Simulation summary

Task: estimate the DFT (LDA) result for trigonal CuCdGaO$_3$ (P3m1) (under an applied pressure of 12 GPa).
Answer: calculated energy band gap 0.00 eV